DFT results

Calculations on NH2NH adsorbed on Rh(111) precovered with 7.9 NH per nm² (1.01 nm² cell) with rev-vdW-DF2 yield a nearest-neighbour N_ads–Rh_surf distance of 2.07 Å, a d_max(N-H) within the adsorbate of 1.03 Å and a N–N bond distance in the adsorbate of 1.45 Å.